Simulation summary

According to DFT-PBEsol, a substitutional cadmium impurity at the indium site in trigonal AlGaInP$_{3}$ in P3m1 (on 1 of 4 sublattice sites) (remark: doubtful) has a M$_{tot}$ per cell of 0.000 Bohr magnetons and a maximum atom-resolved spin moment of 0.000 Bohr magnetons.
According to DFT-PBE, the (11-20) surface of In2NP in P3m1 (3.9 Å film) has a γ$_{surf}$ of 0.35 J/m2.
According to DFT (r2SCAN), a substitutional antimony impurity at the silicon site (site 3 of 4) in monoclinic PdPt$_{3}$Si$_{4}$ in Pm (on 1 of 16 sublattice sites) has a D(E) averaged from about 0.4 eV below to about 0.4 eV above E$_{F}$ of 0.264 states/eV per atom.
At the DFT-PBEsol level, a (11-20)-oriented hexagonal CoMn surface in P-6m2 (t$_{film}$ = 7.3 Å) (remark: doubtful) shows a nearest-neighbor distance averaged over all atoms of 2.328 Å, a distance between the top and bottom atomic planes of the slab of 5.917 Å and a shortest interatomic distance of 2.314 Å.
At the DFT (r2SCAN) level, the (010) surface of PdSe2 in Pa-3 (6.4 Å film) shows an IP of 5.29 eV.
At the revTPSS level, a neutral mercury-on-zinc antisite (site 1 of 3) in monoclinic ordered Hg$_{0.5}$Zn$_{0.5}$S in Cm (relative to the pure elements, supercell of 36 atoms) (remark: doubtful: it includes the strain energy of another functional's geometry) shows a defect formation enthalpy ΔH$_{f}$ of 1.26 eV.
According to DFT (r2SCAN), a (311)-oriented cubic strontium fluoride surface in Fm-3m (t$_{film}$ = 10.6 Å) has an electron affinity (EA) of 1.06 eV.
At the DFT (r2SCAN) level, a (010)-oriented orthorhombic Al$_{3}$NiPtTi surface in Amm2 (t$_{film}$ = 7.8 Å) (remark: doubtful: it includes the strain energy of another functional's geometry) shows a γ$_{surf}$ of 1.81 J/m2.